Simulation summary

ωB97X-D3(BJ) predicts that the reactant complex of the gas-phase protolysis WOF4 + CH3C(O)OH → WO(CH3C(O)O)F3 + HF (singlet) has an entropy difference ΔS vs. free reactants (298 K, 1 bar) of -156.7 J/(mol K) and a q_Hirshfeld (first reactant fragment) of -0.18 e. ωB97X-D3(BJ) gives the product-side complex on the gas-phase ligand-exchange pathway from NbHCl4 + AlH3 to NbH2Cl3 + AlH2Cl (singlet) an entropy difference ΔS vs. free reactants (298 K, 1 bar) of -147.2 J/(mol K), a length of the additional Nb-Al bond between the two reactants of 2.77 Å, a Mayer bond order of the additional Nb–Al bond between the two reactants of 0.53, a length of the additional Nb-H bond between the two reactants of 1.85 Å, a Mayer bond order of the additional Nb–H bond between the two reactants of 0.51 and a q_Hirshfeld (first reactant fragment) of -0.06 e. ωB97X-D3(BJ) predicts that the encounter complex for gas-phase conversion of Ti(CH3)Cl3 and AlH(CH3)2 into TiHCl3 and Al(CH3)3 by ligand exchange (singlet) has an entropy difference ΔS vs. free reactants (298 K, 1 bar) of -170.5 J/(mol K), a length of the additional Ti-Al bond between the two reactants of 2.98 Å, a Mayer bond order of the additional Ti–Al bond between the two reactants of 0.22, a length of the additional Cl-Al bond between the two reactants of 2.25 Å, a Mayer bond order of the additional Cl–Al bond between the two reactants of 0.66 and a q_Hirshfeld (first reactant fragment) of -0.02 e. ωB97X-D3(BJ) gives an intermediate along the protonolysis pathway PtHF5(g) + H2(g) → PtH2F4(g) + HF(g) (triplet, whose only reacting bonds are the old Pt-F and the new H-F) (remark: a species has a lower, rearranged form) an entropy difference ΔS vs. free reactants (298 K, 1 bar) of -51.8 J/(mol K). ωB97X-D3(BJ) gives the reactant complex of the gas-phase oxidative addition IrCp + CH3OH → IrH(CH3O)Cp (triplet) an entropy difference ΔS vs. free reactants (298 K, 1 bar) of -158.6 J/(mol K), a q_Hirshfeld (first reactant fragment) of -0.23 e and a fragment spin population of reactant 1 of 1.93. ωB97X-D3(BJ) (ωB97X-V for some structures) predicts that the reactant complex of the gas-phase oxidative addition Ru(cymene) + Si2H6 → Ru(cymene)(SiH3)2 (triplet; cymene: p-cymene) has an entropy difference ΔS vs. free reactants (298 K, 1 bar) of -139.7 J/(mol K). ωB97X-D3(BJ) gives the initial complex formed between Ta(CH3O)2(OH)3 and H2O in the gas phase before protolytic cleavage to Ta(CH3O)(OH)4 and CH3OH (singlet) an entropy difference ΔS vs. free reactants (298 K, 1 bar) of -143.9 J/(mol K) and a q_Hirshfeld (first reactant fragment) of -0.15 e. ωB97X-D3(BJ) predicts that the encounter complex for gas-phase conversion of InCl3 and BBr3 into InBrCl2 and BBr2Cl by ligand exchange (singlet) has an entropy difference ΔS vs. free reactants (298 K, 1 bar) of -147.2 J/(mol K) and a q_Hirshfeld (first reactant fragment) of -0.27 e. ωB97X-D3(BJ) gives the product-side complex on the gas-phase ligand-exchange pathway from SnH3Cl + AlH3 to SnH4 + AlH2Cl (singlet) an entropy difference ΔS vs. free reactants (298 K, 1 bar) of -118.0 J/(mol K), a length of the additional Sn-Al bond between the two reactants of 3.20 Å, a Mayer bond order of the additional Sn–Al bond between the two reactants of 0.17 and a q_Hirshfeld (first reactant fragment) of 0.03 e. ωB97X-D3(BJ) (ωB97X-V for some structures) predicts that the complex between the products RuH2F3 and HF of the gas-phase RuHF4 + H2 protolysis (quartet) has an entropy difference ΔS vs. free reactants (298 K, 1 bar) of -96.5 J/(mol K). ωB97X-D3(BJ) gives the reactant complex of the gas-phase ligand exchange NbH3Cp2 + AlH3 → NbH4Cp + AlH2Cp (singlet) an entropy difference ΔS vs. free reactants (298 K, 1 bar) of -148.7 J/(mol K), a length of the additional Nb-Al bond between the two reactants of 3.23 Å, a Mayer bond order of the additional Nb–Al bond between the two reactants of 0.30, a length of the additional H-Al bond between the two reactants of 1.77 Å, a Mayer bond order of the additional H–Al bond between the two reactants of 0.31 and a q_Hirshfeld (first reactant fragment) of 0.33 e. ωB97X-D3(BJ) gives the complex between the products Al(CH3)(OOH)Cl and CH4 of the gas-phase Al(CH3)2Cl + H2O2 protolysis (singlet) an entropy difference ΔS vs. free reactants (298 K, 1 bar) of -137.4 J/(mol K) and a q_Hirshfeld (first reactant fragment) of 0.10 e. ωB97X-D3(BJ) gives a ligand-transfer intermediate in the gas-phase reaction Hf(CH3)2Cl2 + Al(CH3)3 → Hf(CH3)3Cl + Al(CH3)2Cl (singlet, with both the old and the new bonds, off the path) an entropy difference ΔS vs. free reactants (298 K, 1 bar) of -186.5 J/(mol K), a length of the additional Hf-Al bond between the two reactants of 2.82 Å, a Mayer bond order of the additional Hf–Al bond between the two reactants of 0.16, a length of the additional Hf-C bond between the two reactants of 2.77 Å, a Mayer bond order of the additional Hf–C bond between the two reactants of 0.23 and a q_Hirshfeld (first reactant fragment) of -0.08 e. ωB97X-D3(BJ) gives the product complex of the gas-phase protolysis MnCp2 + HI → MnCpI + CpH (sextet) (remark: a ground state's spin is unsure) an entropy difference ΔS vs. free reactants (298 K, 1 bar) of -125.4 J/(mol K). ωB97X-D3(BJ) gives the reactant complex of the gas-phase abstraction Al(CH3CH(CH3)O)(CH3)2 + Cl → Al(CH3CH(CH2)O)(CH3)2 + HCl (doublet) an entropy difference ΔS vs. free reactants (298 K, 1 bar) of -117.5 J/(mol K), a length of the additional Al-Cl bond between the two reactants of 2.13 Å, a Mayer bond order of the additional Al–Cl bond between the two reactants of 1.10, a q_Hirshfeld (first reactant fragment) of 0.25 e and a fragment spin population of reactant 1 of 0.97. ωB97X-D3(BJ) gives the initial complex formed between Al(C2H5)Cl2 and HCl in the gas phase before protolytic cleavage to AlCl3 and C2H6 (singlet) an entropy difference ΔS vs. free reactants (298 K, 1 bar) of -123.1 J/(mol K) and a q_Hirshfeld (first reactant fragment) of -0.24 e. ωB97X-D3(BJ) predicts that the product-side complex on the gas-phase ligand-exchange pathway from WO2(CH3)Cl + Al(CH3)3 to WO2(CH3)2 + Al(CH3)2Cl (singlet) has an entropy difference ΔS vs. free reactants (298 K, 1 bar) of -190.0 J/(mol K), a length of the additional O-Al bond between the two reactants of 1.85 Å, a Mayer bond order of the additional O–Al bond between the two reactants of 0.67 and a q_Hirshfeld (first reactant fragment) of -0.02 e. ωB97X-D3(BJ) (ωB97X-V for some structures) predicts that the product complex of the gas-phase ligand exchange NiCl2 + Al(N(CH3)2)3 → Ni(N(CH3)2)Cl + Al(N(CH3)2)2Cl (triplet) has an entropy difference ΔS vs. free reactants (298 K, 1 bar) of -167.3 J/(mol K). ωB97X-D3(BJ) gives the reactant complex of the gas-phase protolysis NbH3Cp2 + HI → NbH2Cp2I + H2 (singlet) an entropy difference ΔS vs. free reactants (298 K, 1 bar) of -134.1 J/(mol K) and a q_Hirshfeld (first reactant fragment) of 0.07 e. ωB97X-D3(BJ) predicts that the initial complex formed between TaFI4 and HF in the gas phase before protolytic cleavage to TaF2I3 and HI (singlet) has an entropy difference ΔS vs. free reactants (298 K, 1 bar) of -120.7 J/(mol K) and a q_Hirshfeld (first reactant fragment) of -0.10 e. ωB97X-D3(BJ) predicts that the product complex of the gas-phase abstraction Sc(N(CH3)2)3 + O → Sc(CH3NCH2)(N(CH3)2)2 + OH (triplet) has an entropy difference ΔS vs. free reactants (298 K, 1 bar) of -102.9 J/(mol K), a length of the additional Sc-O bond between the two reactants of 1.90 Å, a Mayer bond order of the additional Sc–O bond between the two reactants of 0.89, a q_Hirshfeld (first reactant fragment) of 0.45 e and a fragment spin population of reactant 1 of 2.00. ωB97X-D3(BJ) predicts that the reactant complex of the gas-phase protolysis Hf(N(CH3)2)4 + HCOOH → Hf(N(CH3)2)3(HCOO) + HN(CH3)2 (singlet) has an entropy difference ΔS vs. free reactants (298 K, 1 bar) of -170.9 J/(mol K) and a q_Hirshfeld (first reactant fragment) of 0.13 e. ωB97X-D3(BJ) predicts that the initial complex formed between In(OH)F2 and H2O in the gas phase before protolytic cleavage to In(OH)2F and HF (singlet) has an entropy difference ΔS vs. free reactants (298 K, 1 bar) of -130.2 J/(mol K) and a q_Hirshfeld (first reactant fragment) of -0.22 e. ωB97X-D3(BJ) predicts that an intermediate of the gas-phase ligand exchange Ta(N(CH3)2)5 + BH3 → TaH(N(CH3)2)4 + BH2N(CH3)2 (singlet, with both the old and the new bonds) has an entropy difference ΔS vs. free reactants (298 K, 1 bar) of -167.2 J/(mol K), a length of the additional Ta-B bond between the two reactants of 2.62 Å, a Mayer bond order of the additional Ta–B bond between the two reactants of 0.25 and a q_Hirshfeld (first reactant fragment) of 0.26 e. ωB97X-D3(BJ) predicts that the reactant complex of the gas-phase abstraction Ru(MeCp)2 + Cl → Ru(cyclo[C(CH2)CHCHCHCH])(MeCp) + HCl (doublet) has an entropy difference ΔS vs. free reactants (298 K, 1 bar) of -111.4 J/(mol K), a length of the additional Ru-Cl bond between the two reactants of 2.80 Å, a Mayer bond order of the additional Ru–Cl bond between the two reactants of 0.49, a q_Hirshfeld (first reactant fragment) of 0.41 e and a fragment spin population of reactant 1 of 0.72. ωB97X-D3(BJ) predicts that the product complex of the gas-phase protolysis Hf(N(CH3)2)3Cp + CH3OH → Hf(N(CH3)2)2(CH3O)Cp + HN(CH3)2 (singlet) has an entropy difference ΔS vs. free reactants (298 K, 1 bar) of -189.1 J/(mol K) and a q_Hirshfeld (first reactant fragment) of 0.14 e. ωB97X-D3(BJ) predicts that the initial complex formed between PtF6 and CH3CH2OH in the gas phase before protolytic cleavage to Pt(CH3CH2O)F5 and HF (triplet) has an entropy difference ΔS vs. free reactants (298 K, 1 bar) of -134.2 J/(mol K), a q_Hirshfeld (first reactant fragment) of -0.48 e and a fragment spin population of reactant 1 of 1.01. ωB97X-D3(BJ) predicts that the reactant complex of the gas-phase ligand exchange Mo(CH2CHCH2)Cp(CO)2 + Al(CH3)3 → Mo(CH3)Cp(CO)2 + Al(CH2CHCH2)(CH3)2 (singlet) has an entropy difference ΔS vs. free reactants (298 K, 1 bar) of -161.5 J/(mol K) and a q_Hirshfeld (first reactant fragment) of 0.18 e.